{"compound": "Ga2YbGe3", "space_group": "Cmc21", "method": "r2SCAN meta-GGA", "450 nm reflectance [%]": 54, "550 nm reflectance [%]": 49, "633 nm reflectance [%]": 46, "650 nm reflectance [%]": 46}
{"compound": "Y2GeSe", "space_group": "I41/amd", "method": "r2SCAN+rVV10", "450 nm reflectance [%]": 35, "550 nm reflectance [%]": 34, "633 nm reflectance [%]": 37, "650 nm reflectance [%]": 38}
{"compound": "Ni4Nb4Si7", "space_group": "I4/mmm", "method": "r2SCAN meta-GGA", "450 nm reflectance [%]": 40, "550 nm reflectance [%]": 50, "633 nm reflectance [%]": 53, "650 nm reflectance [%]": 53}
{"compound": "Pt4Rh4Ti", "space_group": "Cm", "method": "r2SCAN meta-GGA", "450 nm reflectance [%]": 71, "550 nm reflectance [%]": 72, "633 nm reflectance [%]": 72, "650 nm reflectance [%]": 72}